Calculated properties

PBEsol+SOC gives tetragonal Sc2NbVSi2 in P-4m2 (remark: doubtful) a magnetization M of 0.09 μB/atom. DFT (r2SCAN) predicts that tetragonal FeIr2Al3 in P4/mmm has a magnetization M of 0.02 μB/atom. DFT (r2SCAN) gives orthorhombic GdCoSi3 in Fmm2 a magnetization M of 1.39 μB/atom. AM05+SOC predicts that TaTiCrRu in P4mm has a magnetization M of 0.06 μB/atom.